First-principles data

## MgCp2 adsorbed on amorphous HfO2 with 6.7 OH per nm², coverage 0.84 per nm², intact
r²SCAN+rVV10 results
remark: partly dissociated, with a bond stretched by over 18%; one small patch, and a learned potential made the glass
length of the shortest adsorbate-to-surface Mg-O bond: 2.03 Å
largest Δd(Mg-C) on adsorption: 1.411 Å
largest change in C-C bond length on adsorption: -0.015 Å